Relaxed structures from a DFT study of these cases:
- tricarbonyl(trimethylenemethane)ruthenium adsorbed on a full inhibitor layer of imidazole (bound by imidazole → C3H3N2* + ½ H2; 6.1 per nm²) on bare Cu(111)
- the reaction Ru(tmm)(CO)3 → Ru(tmm)(CO)2* + CO* (Ru(tmm)(CO)3 = tricarbonyl(trimethylenemethane)ruthenium) at a full inhibitor layer of imidazole (bound by imidazole → C3H3N2* + ½ H2; 6.1 per nm²) on bare Cu(111)
- the reaction [C3H3N2]* + Ru(tmm)(CO)3 → [C3H3N2]Ru(tmm)(CO)2* + CO (Ru(tmm)(CO)3 = tricarbonyl(trimethylenemethane)ruthenium) at a full inhibitor layer of imidazole (bound by imidazole → C3H3N2* + ½ H2; 6.1 per nm²) on bare Cu(111)
- tricarbonyl(trimethylenemethane)ruthenium adsorbed on a full inhibitor layer of imidazole (bound by imidazole → C3H3N2* + ½ H2; 6.1 per nm²), less one molecule per cell, on bare Cu(111)
- the reaction Ru(tmm)(CO)3 → Ru(tmm)(CO)2* + CO* (Ru(tmm)(CO)3 = tricarbonyl(trimethylenemethane)ruthenium) at a full inhibitor layer of imidazole (bound by imidazole → C3H3N2* + ½ H2; 6.1 per nm²), less one molecule per cell, on bare Cu(111)
- the reaction [C3H3N2]* + Ru(tmm)(CO)3 → [C3H3N2]Ru(tmm)(CO)2* + CO (Ru(tmm)(CO)3 = tricarbonyl(trimethylenemethane)ruthenium) at a full inhibitor layer of imidazole (bound by imidazole → C3H3N2* + ½ H2; 6.1 per nm²), less one molecule per cell, on bare Cu(111)

They can include metastable forms and reference structures, such as a clean host or a free molecule. Learned potentials proposed many of the starting structures, and made any amorphous part.

A slab (C34Cu108H33N18O3Ru), relaxed in r2SCAN+rVV10 with the first 54 atoms held:
197
Lattice="13.0813 0 0 -6.5407 11.3288 0 0 0 30" pbc="T T F"
Cu 2.907 0 6
Cu 7.267 0 6
Cu 11.628 0 6
Cu 0.727 1.259 6
Cu 5.087 1.259 6
Cu 9.448 1.259 6
Cu -1.454 2.518 6
Cu 2.907 2.518 6
Cu 7.267 2.518 6
Cu 0.727 3.776 6
Cu 5.087 3.776 6
Cu 9.448 3.776 6
Cu -1.454 5.035 6
Cu 2.907 5.035 6
Cu 7.267 5.035 6
Cu -3.634 6.294 6
Cu 0.727 6.294 6
Cu 5.087 6.294 6
Cu -1.454 7.553 6
Cu 2.907 7.553 6
Cu 7.267 7.553 6
Cu -3.634 8.811 6
Cu 0.727 8.811 6
Cu 5.087 8.811 6
Cu -5.814 10.07 6
Cu -1.453 10.07 6
Cu 2.907 10.07 6
Cu 1.454 0 8.056
Cu 5.814 0 8.056
Cu 10.174 0 8.056
Cu -0.727 1.259 8.056
Cu 3.634 1.259 8.056
Cu 7.994 1.259 8.056
Cu 1.454 2.518 8.056
Cu 5.814 2.518 8.056
Cu 10.174 2.518 8.056
Cu -0.727 3.776 8.056
Cu 3.634 3.776 8.056
Cu 7.994 3.776 8.056
Cu -2.907 5.035 8.056
Cu 1.454 5.035 8.056
Cu 5.814 5.035 8.056
Cu -0.727 6.294 8.056
Cu 3.634 6.294 8.056
Cu 7.994 6.294 8.056
Cu -2.907 7.553 8.056
Cu 1.454 7.553 8.056
Cu 5.814 7.553 8.056
Cu -5.087 8.811 8.056
Cu -0.727 8.811 8.056
Cu 3.634 8.811 8.056
Cu -2.907 10.07 8.056
Cu 1.454 10.07 8.056
Cu 5.814 10.07 8.056
Cu 10.9 3.768 10.044
Cu 6.517 6.283 10.041
Cu 4.343 0.016 10.129
Cu 2.195 1.228 10.082
Cu 10.897 1.223 10.122
Cu -0.011 2.495 10.121
Cu 4.324 2.489 10.085
Cu 8.722 2.484 10.116
Cu 2.172 3.78 10.142
Cu 6.543 3.759 10.109
Cu 0.002 5.008 10.08
Cu 4.34 4.997 10.095
Cu 8.72 5.021 10.124
Cu -2.201 6.314 10.113
Cu 2.172 6.289 10.076
Cu 8.708 7.527 10.082
Cu -0.011 7.581 10.084
Cu 4.349 7.575 10.142
Cu -2.179 8.802 10.13
Cu 2.17 8.768 10.089
Cu -4.354 10.082 10.1
Cu 4.35 10.055 10.125
Cu -6.5 11.317 10.09
Cu 2.153 11.305 10.149
Cu 6.518 1.248 10.161
Cu 6.551 8.831 10.175
Cu -0.041 10.072 10.175
Cu -1.441 5.061 12.048
Cu 0.679 6.322 12.031
Cu 0.786 1.247 12.105
Cu 2.835 2.492 12.134
Cu 7.409 2.542 12.142
Cu -1.465 2.562 12.113
Cu 4.986 3.735 12.119
Cu 9.514 3.821 12.104
Cu 7.211 5.019 12.121
Cu 5.071 6.21 12.053
Cu 7.216 7.462 12.098
Cu -3.698 8.734 12.054
Cu 2.945 9.917 12.131
Cu 5.212 11.305 12.094
Cu 7.136 0.063 12.22
Cu 9.475 1.054 12.195
Cu 4.952 1.302 12.221
Cu 0.649 3.88 12.195
Cu 2.87 5.059 12.217
Cu -3.525 6.3 12.206
Cu -1.389 7.584 12.239
Cu 5.086 8.67 12.249
Cu 0.78 8.795 12.169
Cu -1.593 10.151 12.178
Cu 2.887 7.425 12.256
Cu -5.631 10.122 12.299
C -4.006 9.902 13.645
C 1.687 2.093 13.749
C 10.301 2.999 13.711
C 7.475 6.232 13.708
C 5.331 2.54 13.795
C 1.841 9.693 13.788
N -2.799 10.54 13.766
C 5.863 10.623 13.802
N 9.892 1.738 14.023
N 6.677 2.66 13.957
N 0.854 3.13 14.05
C 2.929 6.165 13.975
N 8.789 6.323 14.056
C -1.027 7.217 14.124
N 5.522 9.343 14.104
N 1.042 10.759 14.073
H 0.897 5.889 14.555
N 1.866 6.002 14.84
N -1.167 6.08 14.844
N 4.034 6.249 14.759
H 5.696 6.263 14.817
H -0.524 9.157 14.758
N 10.683 3.605 14.868
H -1.98 4.562 14.862
N 6.744 6.292 14.853
N -4.379 9.559 14.916
N 2.056 1.551 14.95
N 4.781 2.857 15.012
N -0.711 8.201 15.018
N 2.267 9.201 14.992
N 6.018 11.277 14.989
H 2.68 0.76 15.057
H -0.345 0.938 15.085
H 2.892 8.412 15.091
H -5.234 9.064 15.14
C -2.476 10.596 15.101
H 3.79 2.916 15.187
C 6.949 3.051 15.233
C 10.042 1.571 15.367
C 0.712 3.212 15.402
C 8.859 6.442 15.408
C 0.989 10.918 15.429
H -1.57 11.066 15.447
C 5.466 9.22 15.468
H 7.954 3.231 15.579
C -3.46 9.985 15.831
H 7.013 0.414 15.897
H 9.798 0.65 15.869
C 10.536 2.735 15.906
C 5.763 3.172 15.91
H 0.107 3.956 15.884
C 7.58 6.416 15.918
H -3.293 6.551 15.937
C 1.468 2.228 15.986
H 5.203 8.299 15.958
C 1.755 9.942 16.017
C 5.772 10.432 16.033
C 2.291 5.962 16.132
C 3.649 6.121 16.066
C -0.978 6.389 16.175
C -0.693 7.718 16.297
H 10.769 2.995 16.929
H 5.55 3.455 16.928
H 4.359 6.139 16.88
H 7.236 6.448 16.939
H -3.577 9.827 16.89
H 1.616 1.973 17.022
H -1.078 5.653 16.962
H 1.622 5.812 16.961
H 1.987 9.737 17.048
H 5.822 10.75 17.06
H -0.484 8.338 17.152
H 9.382 4.799 17.534
H 8.008 2.787 17.926
O 0.199 3.681 18.42
C 9.395 5.009 18.597
H 9.553 6.049 18.87
O 3.899 10.112 18.851
C 8.248 2.83 18.991
C -0.807 3.685 19.012
C 3.716 11.238 18.998
Cu 9.825 1.617 19.197
C 8.624 4.175 19.458
H 7.474 2.359 19.601
Ru 10.697 3.782 19.964
C 8.712 4.42 20.848
H 8.883 5.431 21.204
C 11.381 2.914 21.469
H 8.217 3.749 21.539
O -1.282 2.388 22.406

A slab (C34Cu108H33N18O3Ru), relaxed in r2SCAN+rVV10 with the first 54 atoms held:
197
Lattice="13.0813 0 0 -6.5407 11.3288 0 0 0 30" pbc="T T F"
Cu 2.907 0 6
Cu 7.267 0 6
Cu 11.628 0 6
Cu 0.727 1.259 6
Cu 5.087 1.259 6
Cu 9.448 1.259 6
Cu -1.454 2.518 6
Cu 2.907 2.518 6
Cu 7.267 2.518 6
Cu 0.727 3.776 6
Cu 5.087 3.776 6
Cu 9.448 3.776 6
Cu -1.454 5.035 6
Cu 2.907 5.035 6
Cu 7.267 5.035 6
Cu -3.634 6.294 6
Cu 0.727 6.294 6
Cu 5.087 6.294 6
Cu -1.454 7.553 6
Cu 2.907 7.553 6
Cu 7.267 7.553 6
Cu -3.634 8.811 6
Cu 0.727 8.811 6
Cu 5.087 8.811 6
Cu -5.814 10.07 6
Cu -1.453 10.07 6
Cu 2.907 10.07 6
Cu 1.454 0 8.056
Cu 5.814 0 8.056
Cu 10.174 0 8.056
Cu -0.727 1.259 8.056
Cu 3.634 1.259 8.056
Cu 7.994 1.259 8.056
Cu 1.454 2.518 8.056
Cu 5.814 2.518 8.056
Cu 10.174 2.518 8.056
Cu -0.727 3.776 8.056
Cu 3.634 3.776 8.056
Cu 7.994 3.776 8.056
Cu -2.907 5.035 8.056
Cu 1.454 5.035 8.056
Cu 5.814 5.035 8.056
Cu -0.727 6.294 8.056
Cu 3.634 6.294 8.056
Cu 7.994 6.294 8.056
Cu -2.907 7.553 8.056
Cu 1.454 7.553 8.056
Cu 5.814 7.553 8.056
Cu -5.087 8.811 8.056
Cu -0.727 8.811 8.056
Cu 3.634 8.811 8.056
Cu -2.907 10.07 8.056
Cu 1.454 10.07 8.056
Cu 5.814 10.07 8.056
Cu 4.371 2.488 10.041
Cu 10.895 3.751 10.046
Cu 6.531 6.29 10.036
Cu 13.052 0.001 10.104
Cu 2.194 1.227 10.12
Cu 6.512 1.237 10.105
Cu 10.86 1.242 10.143
Cu 6.541 3.768 10.084
Cu 0.018 4.969 10.082
Cu 4.333 5.027 10.06
Cu 8.735 5.035 10.109
Cu -2.189 6.298 10.125
Cu 2.177 6.274 10.06
Cu 8.719 7.533 10.101
Cu -0.009 7.566 10.096
Cu 4.346 7.578 10.12
Cu -2.169 8.784 10.083
Cu 2.183 8.777 10.104
Cu 6.535 8.791 10.104
Cu -4.34 10.107 10.119
Cu -0.013 10.07 10.108
Cu 4.338 10.057 10.134
Cu 4.339 0.029 10.229
Cu -0.011 2.486 10.156
Cu 8.668 2.49 10.155
Cu 2.19 3.737 10.188
Cu 2.149 11.311 10.171
Cu 5.012 3.841 12.024
Cu -1.415 5.01 12.04
Cu 0.703 6.269 12.003
Cu 5.102 6.268 12.027
Cu -3.617 8.793 12.05
Cu 0.815 1.148 12.131
Cu 3.077 2.348 12.117
Cu 9.457 3.8 12.084
Cu 7.224 5.019 12.077
Cu 7.284 7.49 12.138
Cu -5.765 10.013 12.059
Cu -1.485 9.967 12.081
Cu 11.58 0.019 12.157
Cu 6.999 0.069 12.171
Cu 9.257 1.172 12.233
Cu 7.096 2.514 12.176
Cu -1.467 2.551 12.15
Cu 0.755 3.811 12.247
Cu 2.896 5.071 12.213
Cu -3.507 6.303 12.234
Cu 2.91 7.444 12.211
Cu 5.149 8.694 12.202
Cu 0.791 8.761 12.159
Cu 2.935 9.967 12.197
Cu -1.38 7.521 12.272
Cu -3.489 11.231 12.681
C 4.354 2.56 13.579
N 5.718 2.397 13.711
C 10.42 2.985 13.708
C 7.464 6.143 13.709
C 1.72 9.73 13.769
C 0.879 1.778 13.93
C 4.934 10.602 13.932
C 2.922 6.155 13.953
N 0.812 10.72 14.003
N 9.565 1.984 14.061
N 0.795 3.114 14.135
N 8.771 6.228 14.086
N 5.369 9.328 14.093
C -1.238 7.309 14.196
H -4.738 9.137 14.228
H 0.856 6.083 14.528
C -3.404 10.724 14.614
N 4.019 6.246 14.744
N 3.91 3.052 14.773
N 10.699 3.701 14.833
H -1.816 4.576 14.822
H 5.667 6.035 14.791
N 6.716 6.039 14.84
N 1.837 6.145 14.805
H -1.431 9.309 14.84
H 2.94 3.291 14.942
N -1.066 6.175 14.913
N -4.243 9.678 14.933
C 6.07 2.79 14.976
N 2.095 9.255 14.994
N 0.722 1.182 15.139
N -1.294 8.339 15.092
H 2.804 8.549 15.141
N 4.709 11.093 15.178
H 0.75 0.184 15.287
H 7.098 2.829 15.294
H 10.902 0.694 15.364
C 9.325 2.095 15.405
C 8.819 6.188 15.444
C 5.437 9.051 15.435
C 0.635 10.84 15.351
C 0.553 3.331 15.473
C 4.947 3.184 15.67
H 6.474 0.213 15.778
H 5.779 8.103 15.809
N -2.892 11.148 15.811
H 8.685 1.408 15.933
C 10.035 3.168 15.89
H 0.403 4.312 15.882
C 7.536 6.064 15.926
H -3.341 6.267 15.995
C 3.611 6.289 16.046
C 1.447 9.933 15.983
C 0.497 2.124 16.108
C 2.244 6.225 16.102
C 5.028 10.156 16.129
C -1.029 6.527 16.25
C -4.275 9.435 16.278
C -1.169 7.877 16.375
H 4.859 3.773 16.568
H -4.854 8.64 16.712
C -3.428 10.349 16.813
Cu 4.407 1.374 16.856
H 10.089 3.583 16.882
H 7.172 5.969 16.937
H 1.551 6.261 16.924
H 4.311 6.373 16.866
H -0.928 5.791 17.035
H 1.589 9.709 17.026
H 0.322 1.87 17.138
H -1.189 8.528 17.228
H 4.934 10.346 17.185
H 2.709 3.022 17.563
O 7.618 3.307 17.769
H -3.157 10.479 17.849
H 2.26 1.32 18.021
C 2.992 2.12 18.105
C 6.833 2.638 18.282
O -0.284 10.118 18.632
C -0.57 11.224 18.801
H 4.278 4.305 19.046
Ru 5.545 1.679 19.283
C 3.477 2.341 19.453
C 4.267 3.485 19.757
H 3.098 0.313 20.102
C 3.608 1.238 20.346
H 4.424 3.761 20.791
C 6.497 1.729 20.919
H 3.743 1.431 21.402
O 7.176 1.696 21.844

A slab (C31Cu108H30N16O3Ru), relaxed in r2SCAN+rVV10 with the first 54 atoms held:
189
Lattice="13.0813 0 0 -6.5407 11.3288 0 0 0 30" pbc="T T F"
Cu 2.907 0 6
Cu 7.267 0 6
Cu 11.628 0 6
Cu 0.727 1.259 6
Cu 5.087 1.259 6
Cu 9.448 1.259 6
Cu -1.454 2.518 6
Cu 2.907 2.518 6
Cu 7.267 2.518 6
Cu 0.727 3.776 6
Cu 5.087 3.776 6
Cu 9.448 3.776 6
Cu -1.454 5.035 6
Cu 2.907 5.035 6
Cu 7.267 5.035 6
Cu -3.634 6.294 6
Cu 0.727 6.294 6
Cu 5.087 6.294 6
Cu -1.454 7.553 6
Cu 2.907 7.553 6
Cu 7.267 7.553 6
Cu -3.634 8.811 6
Cu 0.727 8.811 6
Cu 5.087 8.811 6
Cu -5.814 10.07 6
Cu -1.453 10.07 6
Cu 2.907 10.07 6
Cu 1.454 0 8.056
Cu 5.814 0 8.056
Cu 10.174 0 8.056
Cu -0.727 1.259 8.056
Cu 3.634 1.259 8.056
Cu 7.994 1.259 8.056
Cu 1.454 2.518 8.056
Cu 5.814 2.518 8.056
Cu 10.174 2.518 8.056
Cu -0.727 3.776 8.056
Cu 3.634 3.776 8.056
Cu 7.994 3.776 8.056
Cu -2.907 5.035 8.056
Cu 1.454 5.035 8.056
Cu 5.814 5.035 8.056
Cu -0.727 6.294 8.056
Cu 3.634 6.294 8.056
Cu 7.994 6.294 8.056
Cu -2.907 7.553 8.056
Cu 1.454 7.553 8.056
Cu 5.814 7.553 8.056
Cu -5.087 8.811 8.056
Cu -0.727 8.811 8.056
Cu 3.634 8.811 8.056
Cu -2.907 10.07 8.056
Cu 1.454 10.07 8.056
Cu 5.814 10.07 8.056
Cu 4.349 2.505 10.046
Cu 10.891 3.768 10.049
Cu 6.527 6.282 10.041
Cu 4.358 0.016 10.107
Cu 2.189 1.234 10.083
Cu 6.547 1.25 10.148
Cu 10.895 1.235 10.138
Cu -0.033 2.502 10.077
Cu 8.722 2.495 10.148
Cu 2.182 3.804 10.091
Cu 6.545 3.753 10.116
Cu -0.016 5.027 10.06
Cu 4.333 5.004 10.102
Cu 8.723 5.02 10.142
Cu -2.214 6.295 10.146
Cu 2.171 6.285 10.072
Cu 8.707 7.528 10.129
Cu -0.024 7.569 10.112
Cu 4.355 7.569 10.114
Cu -2.207 8.77 10.134
Cu 2.173 8.782 10.079
Cu -4.37 10.071 10.135
Cu 0.01 10.065 10.105
Cu 4.343 10.057 10.146
Cu -6.523 11.297 10.082
Cu 6.538 8.808 10.175
Cu 2.174 11.313 10.163
Cu 5.048 6.224 12.041
Cu -1.481 10.074 12.037
Cu 0.733 1.311 12.06
Cu -1.403 2.566 12.147
Cu 2.839 2.573 12.059
Cu 0.729 3.776 12.092
Cu 5 3.761 12.111
Cu 9.551 3.803 12.139
Cu -1.388 5.028 12.072
Cu 7.204 5.021 12.101
Cu 0.699 6.257 12.052
Cu 2.875 7.442 12.132
Cu 7.201 7.459 12.138
Cu 5.178 11.326 12.118
Cu 2.938 0.132 12.181
Cu 7.147 0.059 12.206
Cu 9.463 1.091 12.224
Cu 5.025 1.34 12.162
Cu 7.403 2.553 12.208
Cu 0.755 8.748 12.161
Cu 5.024 8.659 12.246
Cu -3.694 8.787 12.16
Cu 2.895 9.934 12.171
Cu 2.851 5.046 12.309
Cu -3.529 6.275 12.272
Cu -1.411 7.544 12.283
Cu -5.781 10.065 12.314
C 10.446 2.985 13.749
C 7.378 6.218 13.737
C 5.3 2.583 13.752
C 1.713 9.628 13.788
C 5.819 10.561 13.813
C -4.298 9.651 13.86
N 9.897 1.78 14.068
N 6.621 2.629 14.069
C 2.828 5.757 14.141
N 8.686 6.126 14.11
N 5.295 9.347 14.119
N 0.94 10.713 14.061
N -3.64 10.823 14.072
C -1.293 7.313 14.213
H 0.761 5.573 14.667
H -1.55 9.336 14.738
N 4.611 2.796 14.918
H 3.611 2.936 14.943
N 10.863 3.566 14.911
H -1.773 4.505 14.937
N 3.887 6.044 14.931
H 5.562 6.139 14.851
N 6.618 6.167 14.869
N 1.73 5.691 14.968
N -1.13 6.222 14.996
N 2.001 9.047 14.995
N 6.087 11.183 15.001
H -0.081 0.79 15.067
H 2.568 8.218 15.107
N -1.416 8.387 15.054
N -4.572 9.141 15.098
H 8.058 8.254 15.268
C 9.978 1.617 15.417
C 6.744 2.878 15.402
C 0.757 10.799 15.41
C -3.502 11.021 15.417
C 8.728 6.011 15.467
C 5.237 9.226 15.476
O 1.277 2.66 15.695
H 3.559 0.547 15.82
H 6.72 0.261 15.863
H 9.61 0.733 15.912
C 5.49 2.99 15.95
H 7.707 2.969 15.879
C 10.575 2.736 15.956
H -3.429 5.949 16.014
C 7.438 6.038 15.95
H 4.86 8.34 15.96
C 1.427 9.759 16.007
C 5.722 10.376 16.043
C -4.082 9.964 16.07
C 3.446 6.127 16.228
C 2.093 5.917 16.266
C -1.156 6.644 16.311
C -1.338 7.994 16.364
C 1.483 2.606 16.82
H 10.772 3.004 16.982
H 5.165 3.21 16.954
H 7.06 5.949 16.956
H 1.522 9.468 17.04
H 1.38 5.928 17.072
H -1.06 5.95 17.135
H 4.118 6.321 17.051
H -4.17 9.728 17.117
H 5.851 10.663 17.073
H -1.417 8.688 17.182
H 12.167 1.425 18.275
H -0.76 3.872 18.482
C 2.92 0.983 18.713
Ru 1.711 2.464 18.716
O 3.643 0.096 18.756
C 3.048 3.806 18.961
C -0.196 1.337 19.081
O 3.833 4.612 19.175
C -0.045 3.736 19.284
H -0.047 0.343 19.485
H 0.218 4.625 19.844
C 0.024 2.464 19.933
C 1.097 2.319 20.868
H 1.276 1.346 21.309
H 1.387 3.174 21.465

A slab (C31Cu108H30N16O3Ru), relaxed in r2SCAN+rVV10 with the first 54 atoms held:
189
Lattice="13.0813 0 0 -6.5407 11.3288 0 0 0 30" pbc="T T F"
Cu 2.907 0 6
Cu 7.267 0 6
Cu 11.628 0 6
Cu 0.727 1.259 6
Cu 5.087 1.259 6
Cu 9.448 1.259 6
Cu -1.454 2.518 6
Cu 2.907 2.518 6
Cu 7.267 2.518 6
Cu 0.727 3.776 6
Cu 5.087 3.776 6
Cu 9.448 3.776 6
Cu -1.454 5.035 6
Cu 2.907 5.035 6
Cu 7.267 5.035 6
Cu -3.634 6.294 6
Cu 0.727 6.294 6
Cu 5.087 6.294 6
Cu -1.454 7.553 6
Cu 2.907 7.553 6
Cu 7.267 7.553 6
Cu -3.634 8.811 6
Cu 0.727 8.811 6
Cu 5.087 8.811 6
Cu -5.814 10.07 6
Cu -1.453 10.07 6
Cu 2.907 10.07 6
Cu 1.454 0 8.056
Cu 5.814 0 8.056
Cu 10.174 0 8.056
Cu -0.727 1.259 8.056
Cu 3.634 1.259 8.056
Cu 7.994 1.259 8.056
Cu 1.454 2.518 8.056
Cu 5.814 2.518 8.056
Cu 10.174 2.518 8.056
Cu -0.727 3.776 8.056
Cu 3.634 3.776 8.056
Cu 7.994 3.776 8.056
Cu -2.907 5.035 8.056
Cu 1.454 5.035 8.056
Cu 5.814 5.035 8.056
Cu -0.727 6.294 8.056
Cu 3.634 6.294 8.056
Cu 7.994 6.294 8.056
Cu -2.907 7.553 8.056
Cu 1.454 7.553 8.056
Cu 5.814 7.553 8.056
Cu -5.087 8.811 8.056
Cu -0.727 8.811 8.056
Cu 3.634 8.811 8.056
Cu -2.907 10.07 8.056
Cu 1.454 10.07 8.056
Cu 5.814 10.07 8.056
Cu 4.347 2.505 10.048
Cu 10.891 3.766 10.049
Cu 6.526 6.284 10.041
Cu 4.36 0.018 10.105
Cu 2.186 1.235 10.085
Cu 10.893 1.234 10.138
Cu 6.545 1.254 10.141
Cu -0.034 2.499 10.08
Cu 8.723 2.495 10.143
Cu 2.18 3.804 10.093
Cu 6.544 3.756 10.115
Cu -0.016 5.024 10.058
Cu 4.334 5.004 10.098
Cu 8.722 5.02 10.141
Cu -2.212 6.295 10.144
Cu 2.172 6.29 10.072
Cu 8.708 7.527 10.126
Cu -0.024 7.573 10.11
Cu 4.347 7.569 10.123
Cu -2.208 8.773 10.132
Cu 2.175 8.775 10.094
Cu -4.37 10.071 10.135
Cu 0.01 10.064 10.103
Cu 4.342 10.056 10.146
Cu -6.522 11.297 10.086
Cu 6.538 8.81 10.175
Cu 2.174 11.312 10.162
Cu 5.053 6.219 12.038
Cu 0.689 6.258 12.034
Cu -1.483 10.075 12.036
Cu 0.732 1.311 12.073
Cu 2.834 2.574 12.07
Cu 0.725 3.773 12.103
Cu 4.996 3.764 12.111
Cu 9.55 3.807 12.136
Cu -1.39 5.026 12.071
Cu 7.208 5.024 12.103
Cu 7.206 7.46 12.135
Cu 5.177 11.324 12.116
Cu 2.942 0.133 12.17
Cu 7.139 0.066 12.188
Cu 9.461 1.089 12.225
Cu 5.023 1.348 12.165
Cu -1.408 2.563 12.15
Cu 7.405 2.558 12.194
Cu 2.869 7.419 12.195
Cu 5.028 8.656 12.236
Cu -3.696 8.782 12.157
Cu 0.756 8.753 12.171
Cu 2.897 9.928 12.176
Cu 2.846 5.035 12.289
Cu -3.526 6.276 12.269
Cu -1.411 7.551 12.28
Cu -5.774 10.07 12.326
C 10.429 2.994 13.748
C 7.396 6.23 13.737
C 5.307 2.591 13.756
C 1.724 9.682 13.799
C 5.804 10.569 13.817
C -4.319 9.661 13.859
N 6.634 2.651 14.047
N 0.913 10.747 14.044
N -3.596 10.797 14.048
N 9.875 1.792 14.068
C 2.826 5.935 14.065
N 8.701 6.129 14.115
N 5.328 9.331 14.101
C -1.29 7.321 14.209
H 0.752 5.8 14.608
H -1.482 9.348 14.745
H 5.58 6.19 14.833
N 4.643 2.82 14.935
N 10.873 3.562 14.907
H -1.761 4.5 14.931
N 1.727 5.902 14.898
N 3.9 6.147 14.862
N 6.633 6.198 14.866
H 3.643 2.943 14.991
N -1.149 6.223 14.986
N 2.017 9.139 15.021
N 5.988 11.203 15.017
H -0.285 0.843 15.101
N -1.376 8.393 15.054
N -4.571 9.162 15.108
H 2.614 8.336 15.159
H 8.02 8.299 15.295
C 9.975 1.622 15.415
C 6.785 2.925 15.372
C 0.713 10.857 15.388
C -3.392 10.984 15.385
C 8.738 6.026 15.473
C 5.214 9.206 15.454
H 6.65 0.311 15.82
H 3.737 0.475 15.764
H 7.757 3.029 15.828
H 9.607 0.738 15.911
C 5.542 3.039 15.944
H 4.86 8.305 15.923
C 10.595 2.728 15.953
H -3.423 5.954 16.023
C 7.447 6.072 15.952
C 1.41 9.853 16.014
C 5.606 10.379 16.041
H 1.848 1.759 16.134
C -4.003 9.958 16.061
C 2.106 6.087 16.196
C 3.467 6.227 16.159
C -1.158 6.638 16.303
H 1.639 3.584 16.356
C -1.302 7.993 16.362
C 1.56 2.586 16.773
H 5.235 3.269 16.95
H 10.843 2.975 16.973
H 7.065 5.994 16.958
H 1.393 6.141 17.001
H 4.148 6.374 16.984
H -1.087 5.936 17.122
H 1.507 9.59 17.054
H -4.045 9.716 17.111
H 5.621 10.686 17.072
H -1.355 8.687 17.184
H 0.974 0.209 17.782
C 0.596 2.34 17.797
O 4.589 0.369 18.341
H 0.44 4.433 18.342
C 0.673 1.044 18.401
C 3.775 1.15 18.537
C 0.378 3.417 18.712
Ru 2.372 2.405 18.884
C 3.471 3.969 18.985
O 4.125 4.902 19.101
H 0.035 0.82 19.247
H -0.266 3.257 19.568
C 2.315 2.125 20.77
O 2.238 1.944 21.897
